At the DFT-PBE level, VWTa₂Ge₂Si₆ (No. 107) (remark: doubtful: it includes the strain energy of another functional's geometry) shows a mixing enthalpy with respect to P4mm WTaGeSi₃ and P4mm VTaGeSi₃ of -7.617 meV per atom.